Computed values

[GGA-PBE] Al₃As₂P (P3m1), cell parameters taken from Ga₃PAs₂: electron band mass = 0.33 m_0
[HSE] CsAu3S2 (P-3m1): theoretical energy band gap = 2.50 eV